Computed values

1. Cs2Al2O9P2 in P-1, no. 2: r2SCAN rms displacement at 298 K (Cs, a) 0.143 Å, rms displacement at 298 K (Cs, b) 0.159 Å, rms displacement at 298 K (Cs, c) 0.151 Å, rms displacement at 298 K (Al, a) 0.093 Å, rms displacement at 298 K (Al, b) 0.086 Å, rms displacement at 298 K (Al, c) 0.113 Å